Calculated properties

Q: What does r²SCAN+U give for cubic Sr$_2$MgFeO$_6$ (No. 225)?
A: The modulus of rigidity is 85.0 GPa, the modulus of elasticity is 212 GPa, the Poisson's ratio σ is 0.25, the crystal density is 5.04 g/cm³, the B is 140 GPa and the universal anisotropy is 0.00.

Q: What does DFT-r2SCAN give for LaScMoO6 (P312)?
A: The modulus of rigidity is 51.0 GPa, the modulus of elasticity is 136 GPa, the Poisson's ratio σ is 0.33, the crystal density is 5.02 g/cm³, the B is 130 GPa and the universal anisotropy is 0.81.

Q: What does DFT-r2SCAN give for hexagonal CaNi$_3$B$_2$ (No. 191)?
A: The modulus of rigidity is 89.0 GPa, the modulus of elasticity is 229 GPa, the Poisson's ratio σ is 0.29, the crystal density is 6.03 g/cm³, the B is 180 GPa and the universal anisotropy is 0.31.

Q: What does r²SCAN+rVV10 give for rhombohedral Bi$_2$TeS$_2$ (No. 160)?
A: The modulus of rigidity is 20.6 GPa, the modulus of elasticity is 51.5 GPa, the Poisson's ratio σ is 0.25, the crystal density is 7.03 g/cm³, the B is 30.9 GPa and the universal anisotropy is 1.6.

Task: estimate the r²SCAN+rVV10 result for hexagonal Ho$_6$FeBi$_2$ (No. 189).
Answer: modulus of rigidity 37.2 GPa, modulus of elasticity 93.1 GPa, Poisson's ratio σ 0.25, crystal density 9.99 g/cm³, B 62.0 GPa and universal anisotropy 0.39

Task: estimate the DFT-r2SCAN result for orthorhombic Na$_2$In (No. 20).
Answer: modulus of rigidity 9.4 GPa, modulus of elasticity 23.8 GPa, Poisson's ratio σ 0.26, crystal density 3.04 g/cm³, B 16.4 GPa and universal anisotropy 0.59

Q: What does DFT-r2SCAN give for orthorhombic PdAu$_2$Zn$_4$ (No. 65)?
A: The modulus of rigidity is 32.1 GPa, the modulus of elasticity is 88.5 GPa, the Poisson's ratio σ is 0.38, the crystal density is 11.1 g/cm³, the B is 120 GPa and the universal anisotropy is 1.8.

Task: estimate the DFT-r2SCAN result for Sc6GeAs2S3 (C2/m).
Answer: modulus of rigidity 64.3 GPa, modulus of elasticity 157 GPa, Poisson's ratio σ 0.22, crystal density 4.23 g/cm³, B 93.2 GPa and universal anisotropy 0.32

Q: What does DFT-r2SCAN give for Sc3RhO (Cmcm)?
A: The modulus of rigidity is 44.4 GPa, the modulus of elasticity is 119 GPa, the Poisson's ratio σ is 0.34, the crystal density is 5.24 g/cm³, the B is 125 GPa and the universal anisotropy is 0.83.

Q: What does DFT-r2SCAN give for tetragonal Hf$_4$NbC$_4$ (No. 87)?
A: The modulus of rigidity is 142 GPa, the modulus of elasticity is 348 GPa, the Poisson's ratio σ is 0.23, the crystal density is 11.6 g/cm³, the B is 213 GPa and the universal anisotropy is 0.09.

Q: What does r²SCAN+U give for rhombohedral K$_2$MnU$_3$O$_{11}$ (No. 167)?
A: The modulus of rigidity is 45.1 GPa, the modulus of elasticity is 118 GPa, the Poisson's ratio σ is 0.31, the crystal density is 6.82 g/cm³, the B is 97.0 GPa and the universal anisotropy is 0.35.

Q: What does DFT-r2SCAN give for rhombohedral Nb$_7$Pt (No. 166)?
A: The modulus of rigidity is 69.7 GPa, the modulus of elasticity is 187 GPa, the Poisson's ratio σ is 0.34, the crystal density is 10 g/cm³, the B is 193 GPa and the universal anisotropy is 0.10.

Q: What does DFT-r2SCAN give for rhombohedral LaY$_2$Cu$_2$Al$_7$ (No. 166)?
A: The modulus of rigidity is 68.6 GPa, the modulus of elasticity is 165 GPa, the Poisson's ratio σ is 0.20, the crystal density is 4.64 g/cm³, the B is 91.6 GPa and the universal anisotropy is 0.09.

Task: estimate the DFT-r2SCAN result for Mg3HfPd4 (I4/mmm).
Answer: modulus of rigidity 34.3 GPa, modulus of elasticity 93.5 GPa, Poisson's ratio σ 0.36, crystal density 8.54 g/cm³, B 114 GPa and universal anisotropy 1.9

Q: What does DFT-r2SCAN give for MgZn2-type TmTc2?
A: The modulus of rigidity is 15.8 GPa, the modulus of elasticity is 46.2 GPa, the Poisson's ratio σ is 0.46, the crystal density is 11.3 g/cm³, the B is 185 GPa and the universal anisotropy is 2.8.

Task: estimate the DFT-r2SCAN result for tetragonal Ti$_2$AgZn (No. 99).
Answer: modulus of rigidity 49.9 GPa, modulus of elasticity 131 GPa, Poisson's ratio σ 0.31, crystal density 6.86 g/cm³, B 117 GPa and universal anisotropy 2.4

Task: estimate the r²SCAN+rVV10 result for Rb4SeS (P4/mmm).
Answer: modulus of rigidity 7.0 GPa, modulus of elasticity 18.5 GPa, Poisson's ratio σ 0.32, crystal density 3.12 g/cm³, B 17.5 GPa and universal anisotropy 0.11

Q: What does r²SCAN+rVV10 give for hexagonal WMoSe$_4$ (No. 187)?
A: The modulus of rigidity is 36.4 GPa, the modulus of elasticity is 88.1 GPa, the Poisson's ratio σ is 0.21, the crystal density is 7.98 g/cm³, the B is 38.7 GPa and the universal anisotropy is 4.3.

Q: What does DFT-r2SCAN give for Mn3C (Cmcm)?
A: The modulus of rigidity is 76.8 GPa, the modulus of elasticity is 187 GPa, the Poisson's ratio σ is 0.22, the crystal density is 6.90 g/cm³, the B is 107 GPa and the universal anisotropy is 0.94.
Measurements on Mn3C (Pnma) find a density of 7.53 g/cm³ (X-ray).

Task: estimate the DFT-r2SCAN result for tetragonal Co$_2$MnGe (No. 123).
Answer: modulus of rigidity 104 GPa, modulus of elasticity 267 GPa, Poisson's ratio σ 0.29, crystal density 8.79 g/cm³, B 208 GPa and universal anisotropy 0.81

Q: What does DFT-r2SCAN give for Na5InS4 (P21/m)?
A: The modulus of rigidity is 11.6 GPa, the modulus of elasticity is 30.5 GPa, the Poisson's ratio σ is 0.31, the crystal density is 2.56 g/cm³, the B is 25.5 GPa and the universal anisotropy is 2.4.

Q: What does r²SCAN+U give for tetragonal Ti$_2$TaO$_6$ (No. 102)?
A: The modulus of rigidity is 107 GPa, the modulus of elasticity is 277 GPa, the Poisson's ratio σ is 0.30, the crystal density is 6.21 g/cm³, the B is 228 GPa and the universal anisotropy is 1.2.

Q: What does DFT-r2SCAN give for tetragonal Mg$_6$CuAg (No. 139)?
A: The modulus of rigidity is 25.6 GPa, the modulus of elasticity is 65.3 GPa, the Poisson's ratio σ is 0.28, the crystal density is 3.38 g/cm³, the B is 47.0 GPa and the universal anisotropy is 5.3.

Q: What does DFT-r2SCAN give for tetragonal HfZr$_3$Pd$_2$ (No. 99)?
A: The modulus of rigidity is 52.4 GPa, the modulus of elasticity is 139 GPa, the Poisson's ratio σ is 0.33, the crystal density is 9.29 g/cm³, the B is 132 GPa and the universal anisotropy is 0.52.

Q: What does r²SCAN+U give for Mg2Ni2RhO6 (C2/m)?
A: The modulus of rigidity is 89.5 GPa, the modulus of elasticity is 225 GPa, the Poisson's ratio σ is 0.25, the crystal density is 5.51 g/cm³, the B is 152 GPa and the universal anisotropy is 0.09.

Q: What does DFT-r2SCAN give for rhombohedral SrNi$_2$Pt (No. 166)?
A: The modulus of rigidity is 36.4 GPa, the modulus of elasticity is 96.5 GPa, the Poisson's ratio σ is 0.33, the crystal density is 8.55 g/cm³, the B is 84.2 GPa and the universal anisotropy is 6.0.

Task: estimate the DFT-r2SCAN result for orthorhombic Sr$_2$BiAlS$_5$ (No. 36).
Answer: modulus of rigidity 25.2 GPa, modulus of elasticity 64.5 GPa, Poisson's ratio σ 0.28, crystal density 4.28 g/cm³, B 47.9 GPa and universal anisotropy 0.68

Task: estimate the r²SCAN+rVV10 result for tetragonal Sr$_2$Sb (No. 139).
Answer: modulus of rigidity 22.9 GPa, modulus of elasticity 55.2 GPa, Poisson's ratio σ 0.20, crystal density 4.43 g/cm³, B 30.4 GPa and universal anisotropy 0.20

Q: What does DFT-r2SCAN give for rhombohedral Ga$_3$AlO$_6$ (No. 148)?
A: The modulus of rigidity is 115 GPa, the modulus of elasticity is 296 GPa, the Poisson's ratio σ is 0.29, the crystal density is 5.90 g/cm³, the B is 239 GPa and the universal anisotropy is 0.31.

Task: estimate the r²SCAN+U result for trigonal CoTiTeO$_6$ (No. 163).
Answer: modulus of rigidity 63.9 GPa, modulus of elasticity 167 GPa, Poisson's ratio σ 0.31, crystal density 5.47 g/cm³, B 135 GPa and universal anisotropy 0.53

Q: What does DFT-r2SCAN give for orthorhombic La2AuN (No. 63)?
A: The modulus of rigidity is 31.6 GPa, the modulus of elasticity is 84.3 GPa, the Poisson's ratio σ is 0.34, the crystal density is 9.05 g/cm³, the B is 84.1 GPa and the universal anisotropy is 0.47.

Q: What does DFT-r2SCAN give for tetragonal TiRh$_4$Zn$_2$Ge (No. 123)?
A: The modulus of rigidity is 77.1 GPa, the modulus of elasticity is 207 GPa, the Poisson's ratio σ is 0.34, the crystal density is 10.1 g/cm³, the B is 214 GPa and the universal anisotropy is 0.61.